DFT-r2SCAN predicts that In2Ga3P2As3 (space group Imm2) (+2% biaxial strain in the (001) plane) has a lowest ω_opt(Γ) (< 0 if imaginary) of 52.61 cm⁻¹.
LAK gives monoclinic Sr2Ca2Cd2As2SbP (space group Cm, No. 8) (remark: doubtful: it includes the strain energy of another functional's geometry) a mixing enthalpy with respect to Cmc21 SrCaCdAsSb and Cmc21 SrCaCdAsP of 17.50 meV per atom.
HSE06+BSE predicts that scheelite-type CaMoO4 (space group I41/a) (+1% uniaxial strain along [001]) has a binding energy of the lowest Q = 0 exciton of 1.390 eV, an E_opt (first bright exciton) of 3.836 eV and an index of refraction n at a wavelength of 589 nm accounting for electron-hole attraction of 2.102. When unstrained CaMoO4 (powellite, tetragonal, I41/a) is measured, the refractive index is 1.974 (at 589 nm).
DFT-r2SCAN predicts that Na4Ni5Pd (space group Cm) (remark: doubtful) has a shear sound speed (polycrystalline) of 2.323 km s⁻¹ and a Θ_D (elastic) of 296.1 K.